DFT results

missing oxygen atom in the amorphous In$_2$O$_3$ network (sample #2, 180 atoms) was studied in HSE06 (relaxed in HSE06) (remark: a learned potential made the glass; not checked against measurements; corrected for the glass's own relaxation), where its E$_m$ (long-range, from the deepest site), q = +2 equals 0.99 eV.
Within DD-PBE0, interstitial H in amorphous InGaZnO4 (168-atom sample no. 8) (remark: a learned potential made the glass; the activation energy is too high, to judge by measurements; corrected for the glass's own relaxation) is found to have an E$_m$ (long-range, from the deepest site), q = +1 of 1.44 eV.
oxygen vacancy in amorphous mixed In–Zn oxide, metal ratio In:Zn = 5:1 (sample #1, 174 atoms) was studied in HSE06 (relaxed in HSE06) (remark: a learned potential made the glass; not checked against measurements), where its E$_m$ (long-range, from the deepest site), q = +2 equals 1.22 eV.
Within HSE06 (relaxed in HSE06), H_i in a-In-Zn-O (In:Zn = 1:2) (sample #3, 156 atoms) (remark: a learned potential made the glass; the activation energy is too high, to judge by measurements) is found to have an E$_m$ (long-range, from the deepest site), q = +1 of 1.47 eV.
Within r²SCAN, H_i in a-In-Ga-Zn-O (In:Ga:Zn = 2:3:1) (sample #6, 174 atoms) (remark: a learned potential made the glass; the activation energy is too high, to judge by measurements) is found to have an E$_m$ (long-range, from the deepest site), q = +1 of 1.46 eV.
Within DD-PBE0, H_i in a-In-Ga-Zn-O (In:Ga:Zn = 4:2:3) (sample #6, 168 atoms) (remark: a learned potential made the glass; the activation energy is too high, to judge by measurements) is found to have an E$_m$ (long-range, from the deepest site), q = +1 of 1.18 eV.
Within HSE06 (relaxed in HSE06), oxygen vacancy in amorphous mixed In–Zn oxide, metal ratio In:Zn = 1:1 (sample #5, 162 atoms) (remark: a learned potential made the glass; not checked against measurements; the highest saddle's energy is only estimated; corrected for the glass's own relaxation) is found to have an E$_m$ (long-range, from the deepest site), q = +2 of 1.15 eV.
oxygen vacancy in amorphous mixed In–Zn oxide, metal ratio In:Zn = 2:1 (sample #8, 168 atoms) was studied in HSE06 (remark: a learned potential made the glass; not checked against measurements; the highest saddle's energy is only estimated; corrected for the glass's own relaxation), where its E$_m$ (long-range, from the deepest site), q = +2 equals 1.48 eV.
Within HISS, V_O defect in amorphous In-Ga-Zn oxide, In/Ga/Zn = 5/1/3 (sample #1, 168 atoms) (remark: a learned potential made the glass; not checked against measurements; a lower path may be missing) is found to have an E$_m$ (long-range, from the deepest site), q = +2 of 1.38 eV.
Within DD-PBE0, H_i in a-Ga-Zn-O (Ga:Zn = 1:1) (sample #5, 162 atoms) (remark: a learned potential made the glass; the activation energy is too high, to judge by measurements) is found to have an E$_m$ (long-range, from the deepest site), q = +1 of 1.23 eV.
Within HSE06 (relaxed in HSE06), H_i in a-Ga$_2$O$_3$ (sample #8, 180 atoms) (remark: a learned potential made the glass; the activation energy is too high, to judge by measurements) is found to have an E$_m$ (long-range, from the deepest site), q = +1 of 1.29 eV.
Within HSE06 (relaxed in HSE06), oxygen vacancy in amorphous mixed Ga–Zn oxide, metal ratio Ga:Zn = 5:1 (sample #8, 174 atoms) (remark: a learned potential made the glass; not checked against measurements) is found to have an E$_m$ (long-range, from the deepest site), q = +2 of 1.82 eV.
V_O defect in amorphous In-Ga-Zn oxide, In/Ga/Zn = 2/1/1 (sample #4, 171 atoms) was studied in r²SCAN (remark: a learned potential made the glass; not checked against measurements; corrected for the glass's own relaxation), where its E$_m$ (long-range, from the deepest site), q = +2 equals 1.10 eV.
H_i in a-In-Ga-Zn-O (In:Ga:Zn = 1:1:2) (average over samples) was studied in HSE06 (remark: a learned potential made the glass; the activation energy is too high, to judge by measurements), where its E$_m$ (long-range, from the deepest site), q = +1 equals 1.27 eV.
H_i in a-In-Ga-Zn-O (In:Ga:Zn = 10:1:1) (sample #1, 177 atoms) was studied in HISS (remark: a learned potential made the glass; the activation energy is too high, to judge by measurements; the highest saddle's energy is only estimated), where its E$_m$ (long-range, from the deepest site), q = +1 equals 1.88 eV.
V_O defect in amorphous In-Ga-Zn oxide, In/Ga/Zn = 1/4/1 (sample #3, 174 atoms) was studied in DD-PBE0 (remark: a learned potential made the glass; not checked against measurements), where its E$_m$ (long-range, from the deepest site), q = +2 equals 1.49 eV.
Within HSE06, interstitial H in amorphous In-Ga-Zn oxide (In:Ga:Zn = 3:2:1) (174-atom sample no. 2) (remark: a learned potential made the glass; the activation energy is too high, to judge by measurements) is found to have an E$_m$ (long-range, from the deepest site), q = +1 of 1.08 eV.
V_O defect in amorphous In-Ga-Zn oxide, In/Ga/Zn = 2/1/2 (sample #5, 161 atoms) was studied in DD-PBE0 (remark: a learned potential made the glass; not checked against measurements; corrected for the glass's own relaxation), where its E$_m$ (long-range, from the deepest site), q = +2 equals 1.51 eV.
Within r²SCAN, oxygen vacancy in amorphous mixed In–Ga oxide, metal ratio In:Ga = 3:1 (average over samples) (remark: a learned potential made the glass; not checked against measurements) is found to have an E$_m$ (long-range, from the deepest site), q = +2 of 1.40 eV.
Within HSE06, V_O defect in amorphous In-Ga-Zn oxide, In/Ga/Zn = 3/1/2 (sample #1, 168 atoms) (remark: a learned potential made the glass; not checked against measurements; corrected for the glass's own relaxation) is found to have an E$_m$ (long-range, from the deepest site), q = +2 of 1.34 eV.
Within DD-PBE0, oxygen vacancy in amorphous mixed In–Ga oxide, metal ratio In:Ga = 2:1 (sample #5, 180 atoms) (remark: a learned potential made the glass; not checked against measurements; corrected for the glass's own relaxation) is found to have an E$_m$ (long-range, from the deepest site), q = +2 of 1.03 eV.
an O vacancy in amorphous In-Ga oxide (In:Ga = 1:5) (180-atom sample no. 8) was studied in DD-PBE0 (remark: a learned potential made the glass; not checked against measurements), where its E$_m$ (long-range, from the deepest site), q = +2 equals 1.59 eV.
Within HSE06, oxygen vacancy in amorphous mixed In–Zn oxide, metal ratio In:Zn = 1:3 (sample #6, 153 atoms) (remark: a learned potential made the glass; not checked against measurements; corrected for the glass's own relaxation) is found to have an E$_m$ (long-range, from the deepest site), q = +2 of 1.51 eV.
H_i in a-In-Zn-O (In:Zn = 1:5) (sample #5, 150 atoms) was studied in r²SCAN (remark: a learned potential made the glass; the activation energy is too high, to judge by measurements), where its E$_m$ (long-range, from the deepest site), q = +1 equals 1.14 eV.